{"compound": "InGaZnO₄ in a low-density amorphous state at 5.53 g/cm³", "system": "In atom (neighbours O at 2.03, 2.05, 2.07 and 2.13 Å; nearest metal Zn at 3.11 Å; 2.36 Å from the defect) at an O vacancy (charge +2; the missing O was bonded to 2 In and 1 Ga; nearest metals In at 2.4 Å, In at 2.5 Å, Ga at 2.9 Å, Ga at 3.0 Å and Zn at 3.1 Å)", "method": "HSE06 ΔSCF on r2SCAN geometries", "remark": "not checked against measurements; a learned potential made the glass; without the cell's charged background, about 0.2 eV higher per unit of positive charge", "core-level In 3d binding-energy shift (relative to its element's mean in the defect-free film) [eV]": 0.81}